Simulation summary

With LDA, we obtain for Ti4Nb3Pt2 (P-3m1, No. 164) a density of states within about 0.2 eV of the Fermi level of 0.631 states/eV per atom. Calculations on the (110) surface of TaCo2In (Fm-3m) (8.6 Å film) with mBEEF (remark: doubtful) yield a work function of 4.69 eV. Calculations on a two-dimensional crystal of InSb2Te4 (R-3m, No. 166) (2 ML) with r2SCAN+D3(BJ) yield a mean distance to the nearest neighbour of 3.033 Å, a height between the outermost atoms of 24.67 Å and a mean spacing of the layers of 13.70 Å. Calculations on a neutral native Al interstitial (Al_i) in VAl12 (Im-3, No. 204) (supercell size: 52 atoms, chemical potential limit: Al-rich) with r2SCAN (remark: doubtful) yield a defect formation energy of 1.60 eV. With PBEsol, we obtain for S substituting for O in Cu2OCl2 (Fddd) (1 in 6) a density of states within about 0.4 eV of the Fermi level of 0.639 states/eV per atom. With r2SCAN, we obtain for the SrCaNF(11-20) surface (R3m, No. 160) (7.2 Å thin film) an electron affinity of 1.61 eV. Calculations on ordered LiHf0.25Ti0.75RhPb (P-43m, No. 215) with EV93 yield a mean electron mass of 1.16 m_e. With r2SCAN, we obtain for Pt substituting for Ir (4-fold site) in La2Ir3AgSb4 (P-4m2) (1 in 12) a substitution energy of -1.09 eV. Calculations on Zr substituting for Ti in TiBiAl2O6 (R3) (1 in 4) with r2SCAN yield a spin polarisation near the Fermi level of 95.11 %, a net spin moment of the cell of 4 μB and a largest spin moment on one atom of 1.005 μB. Calculations on the Sr2PdAl(11-20) surface (R3m, No. 160) (17.4 Å thin film) with SG4 yield a density of states within about 0.2 eV of the Fermi level of 0.798 states/eV per atom. Calculations on the (010) surface of TiVO4 (P21/m) (9.2 Å film) with PBEsol yield a largest spin moment on one atom of 0.741 μB. With r2SCAN, we obtain for TiOsRuSi (F-43m, No. 216) a density of 11.36 g/cm³, a mean distance to the nearest neighbour of 2.593 Å, a mean distance from Ru to its 8 nearest neighbours of 2.593 Å and a mean distance from Os to its 8 nearest neighbours of 2.593 Å.